DFT (PBEsol) gives ordered Mg₀.₅Zn₀.₅O (#156) (temperature: 300) a lattice thermal conductivity along c at 300 K by the Boltzmann equation in PBEsol of 32.29 W/(m K).